Relaxed structures from a DFT study of the etch step (*Ge)3GeF + HF(g) + NH3(g) → (*Ge)2GeF2 + *GeH + NH3(g) (HF breaking the Ge-Ge back bond, with NH3 as the proton's relay) on Ge(111), with one H on each top Ge atom

They can include metastable forms, forms that only their symmetry keeps from distorting, and reference structures, such as a clean host or a free molecule. Many lattices were held, and may come from another functional. Learned potentials proposed many of the starting structures, and made any amorphous part.

A slab (2 F, 54 Ge, 21 H and 1 N atoms), relaxed in r2SCAN+rVV10 with the first 27 atoms held:
78
Lattice="11.9997 0 0 -5.9999 10.3921 0 0 0 27.5" pbc="T T F"
H 0 0 6
H 4 0 6
H 8 0 6
H -2 3.464 6
H 2 3.464 6
H 6 3.464 6
H -4 6.928 6
H 0 6.928 6
H 4 6.928 6
Ge 0 0 7.541
Ge 4 0 7.541
Ge 8 0 7.541
Ge -2 3.464 7.541
Ge 2 3.464 7.541
Ge 6 3.464 7.541
Ge -4 6.928 7.541
Ge 0 6.928 7.541
Ge 4 6.928 7.541
Ge 0 2.309 8.358
Ge 4 2.309 8.358
Ge 8 2.309 8.358
Ge -2 5.773 8.358
Ge 2 5.773 8.358
Ge 6 5.773 8.358
Ge -4 9.237 8.358
Ge 0 9.237 8.358
Ge 4 9.237 8.358
Ge -0.003 2.313 10.799
Ge 4.005 2.315 10.791
Ge 8.016 2.308 10.798
Ge -1.995 5.777 10.793
Ge 2.003 5.781 10.794
Ge 6.005 5.776 10.794
Ge -3.988 9.249 10.791
Ge 0 9.249 10.791
Ge 4.008 9.255 10.799
Ge 2.005 1.166 11.608
Ge 6.007 1.166 11.607
Ge 0.007 4.623 11.61
Ge 4.004 4.624 11.612
Ge 8.006 4.62 11.607
Ge -1.993 8.086 11.609
Ge 2.006 8.094 11.597
Ge 6.012 8.089 11.595
Ge 10.008 1.16 11.662
Ge 2.008 1.163 14.047
Ge 6.004 1.162 14.046
Ge 8.016 4.616 14.047
Ge 1.974 8.109 14.038
Ge 6.043 8.108 14.037
Ge 10.005 1.161 14.126
Ge 0.001 4.616 14.05
Ge 4.009 4.592 14.062
Ge -1.991 8.087 14.05
Ge 4.01 6.943 14.706
Ge 4.007 0.006 14.829
Ge 6.022 3.464 14.848
Ge -3.984 6.921 14.834
Ge 0.004 6.921 14.834
Ge 0.025 0.006 14.859
Ge 7.989 0.007 14.861
Ge -1.992 3.479 14.876
Ge 1.999 3.466 14.852
H 4.01 0.002 16.38
H 2.002 3.455 16.4
H 6.022 3.455 16.397
H -1.991 3.553 16.416
H -3.987 6.93 16.384
H 0.01 6.93 16.384
H -5.885 10.342 16.399
H 1.901 10.342 16.401
F 4.012 6.982 16.507
F 10.004 1.179 17.425
H 4.005 8.48 17.713
H 10.003 0.251 17.8
N 3.999 9.237 18.398
H 3.178 9.105 18.979
H 4.809 9.104 18.995

A slab (2 F, 54 Ge, 21 H and 1 N atoms), relaxed in r2SCAN+rVV10 with the first 27 atoms held:
78
Lattice="11.9997 0 0 -5.9999 10.3921 0 0 0 27.5" pbc="T T F"
H 0 0 6
H 4 0 6
H 8 0 6
H -2 3.464 6
H 2 3.464 6
H 6 3.464 6
H -4 6.928 6
H 0 6.928 6
H 4 6.928 6
Ge 0 0 7.541
Ge 4 0 7.541
Ge 8 0 7.541
Ge -2 3.464 7.541
Ge 2 3.464 7.541
Ge 6 3.464 7.541
Ge -4 6.928 7.541
Ge 0 6.928 7.541
Ge 4 6.928 7.541
Ge 0 2.309 8.358
Ge 4 2.309 8.358
Ge 8 2.309 8.358
Ge -2 5.773 8.358
Ge 2 5.773 8.358
Ge 6 5.773 8.358
Ge -4 9.237 8.358
Ge 0 9.237 8.358
Ge 4 9.237 8.358
Ge -0.006 2.304 10.797
Ge 3.999 2.297 10.773
Ge 8.01 2.306 10.797
Ge -2 5.772 10.794
Ge 1.998 5.778 10.797
Ge 6.004 5.78 10.797
Ge -4.007 9.232 10.798
Ge 0.004 9.233 10.797
Ge 4.002 9.239 10.811
Ge 2.004 1.154 11.593
Ge 6.001 1.156 11.588
Ge 0.001 4.615 11.608
Ge 4.003 4.604 11.566
Ge 8.002 4.616 11.612
Ge -2 8.081 11.608
Ge 2.006 8.083 11.646
Ge 10.002 1.151 11.655
Ge 5.997 8.081 11.656
Ge 2.004 1.156 14.025
Ge 6.001 1.158 14.015
Ge 4.007 4.588 13.988
Ge -2.002 8.089 14.049
Ge 10.01 1.149 14.112
Ge 0.005 4.611 14.051
Ge 8.003 4.617 14.055
Ge 1.991 8.105 14.108
Ge 6.028 8.112 14.121
Ge 4.007 0.012 14.817
Ge 2.017 3.461 14.816
Ge 5.998 3.458 14.817
Ge -0.01 6.92 14.834
Ge 4.015 6.888 14.761
Ge 0.034 0.03 14.894
Ge 7.979 0.032 14.869
Ge -1.996 3.47 14.855
Ge -3.982 6.919 14.859
H 4.016 0.016 16.369
H 0.177 0.1 16.425
H 7.82 0.113 16.402
H 5.971 3.449 16.366
H -1.99 3.501 16.406
H 2.043 3.462 16.366
H -3.945 6.907 16.408
H -0.043 6.903 16.39
F 3.99 6.509 16.514
F 4.04 9.301 16.792
H 3.343 8.849 17.373
H 1.387 8.195 17.842
H 2.631 7.126 17.949
N 2.344 8.078 18.158
H 2.365 8.219 19.161

A slab (2 F, 54 Ge, 21 H and 1 N atoms), relaxed in r2SCAN+rVV10 with the first 27 atoms held:
78
Lattice="11.9997 0 0 -5.9999 10.3921 0 0 0 27.5" pbc="T T F"
H 0 0 6
H 4 0 6
H 8 0 6
H -2 3.464 6
H 2 3.464 6
H 6 3.464 6
H -4 6.928 6
H 0 6.928 6
H 4 6.928 6
Ge 0 0 7.541
Ge 4 0 7.541
Ge 8 0 7.541
Ge -2 3.464 7.541
Ge 2 3.464 7.541
Ge 6 3.464 7.541
Ge -4 6.928 7.541
Ge 0 6.928 7.541
Ge 4 6.928 7.541
Ge 0 2.309 8.358
Ge 4 2.309 8.358
Ge 8 2.309 8.358
Ge -2 5.773 8.358
Ge 2 5.773 8.358
Ge 6 5.773 8.358
Ge -4 9.237 8.358
Ge 0 9.237 8.358
Ge 4 9.237 8.358
Ge 0.001 2.319 10.8
Ge 3.999 2.304 10.791
Ge 8.002 2.309 10.793
Ge -1.991 5.768 10.8
Ge 1.989 5.768 10.799
Ge 6.002 5.773 10.794
Ge -3.998 9.237 10.791
Ge -0.005 9.24 10.79
Ge 4.003 9.238 10.793
Ge 1.998 1.153 11.608
Ge 6.003 1.155 11.61
Ge 10.005 1.154 11.61
Ge 4 4.616 11.597
Ge 8.004 4.618 11.609
Ge -2 8.08 11.607
Ge 2 8.083 11.597
Ge 6.004 8.081 11.614
Ge 0.001 4.618 11.666
Ge 1.999 1.153 14.048
Ge 10.004 1.163 14.05
Ge 4.002 4.576 14.038
Ge 8.012 4.613 14.048
Ge -1.996 8.084 14.047
Ge 1.972 8.098 14.038
Ge 6.002 1.152 14.052
Ge -0.001 4.618 14.133
Ge 6.032 8.095 14.064
Ge 3.997 6.918 14.711
Ge 8.01 0.006 14.837
Ge 6.016 3.46 14.835
Ge -3.982 6.916 14.846
Ge -2.001 10.391 14.833
Ge 0 0.008 14.851
Ge 2.01 3.448 14.864
Ge 9.992 3.455 14.879
Ge -0.004 6.943 14.865
H 0.01 0.008 16.4
H 2.108 3.392 16.404
H 9.923 3.412 16.417
H 6.006 3.46 16.385
H -3.975 6.919 16.395
H 0.004 7.047 16.404
H -1.997 10.388 16.384
H 2.006 10.385 16.387
F 3.963 6.896 16.514
F -0.041 4.613 17.425
H 2.675 6.099 17.7
H 0.786 5.043 17.788
N 2.036 5.691 18.384
H 2.564 5.001 18.908
H 1.784 6.428 19.033

A slab (2 F, 54 Ge and 18 H atoms), relaxed in r2SCAN+rVV10 with the first 27 atoms held:
74
Lattice="11.9997 0 0 -5.9999 10.3921 0 0 0 22.5" pbc="T T F"
H 0 0 6
H 4 0 6
H 8 0 6
H -2 3.464 6
H 2 3.464 6
H 6 3.464 6
H -4 6.928 6
H 0 6.928 6
H 4 6.928 6
Ge 0 0 7.541
Ge 4 0 7.541
Ge 8 0 7.541
Ge -2 3.464 7.541
Ge 2 3.464 7.541
Ge 6 3.464 7.541
Ge -4 6.928 7.541
Ge 0 6.928 7.541
Ge 4 6.928 7.541
Ge 0 2.309 8.358
Ge 4 2.309 8.358
Ge 8 2.309 8.358
Ge -2 5.773 8.358
Ge 2 5.773 8.358
Ge 6 5.773 8.358
Ge -4 9.237 8.358
Ge 0 9.237 8.358
Ge 4 9.237 8.358
Ge 0.011 2.304 10.802
Ge 4 2.329 10.815
Ge 8.011 2.308 10.803
Ge -1.992 5.764 10.803
Ge 2.003 5.778 10.801
Ge 6.016 5.764 10.818
Ge -4.015 9.227 10.815
Ge 4.001 9.235 10.802
Ge -0.053 9.268 10.755
Ge 1.939 8.12 11.499
Ge 2.012 1.148 11.63
Ge 10.014 1.149 11.626
Ge 6.007 1.16 11.611
Ge 0.014 4.611 11.626
Ge -2.001 8.073 11.613
Ge 4.011 4.644 11.675
Ge 8.019 4.608 11.652
Ge 5.986 8.061 11.675
Ge 1.919 8.134 13.898
Ge 6.071 1.095 14.045
H 3.251 7.361 14.029
Ge -1.913 8.055 14.048
Ge 2.056 1.127 14.076
Ge 10.052 1.136 14.072
Ge 4.061 4.506 14.141
Ge 0.045 4.589 14.073
Ge 8.037 4.599 14.104
Ge 6.133 8.093 14.14
Ge 0.076 6.897 14.841
Ge 2.07 10.348 14.841
Ge -1.933 10.356 14.846
Ge 0.054 0.007 14.896
Ge -1.954 3.442 14.871
Ge 2.024 3.42 14.897
Ge 6.081 3.357 14.886
Ge -3.867 6.913 14.889
Ge 4.604 6.585 15.313
H 0.049 0.035 16.444
H 6.087 3.281 16.427
H -1.942 3.433 16.42
H 1.997 3.408 16.445
H -3.799 6.945 16.43
H 0.122 6.963 16.383
F 3.434 7.261 16.442
H 2.033 10.275 16.384
H -1.929 10.355 16.396
F 5.682 5.961 16.581
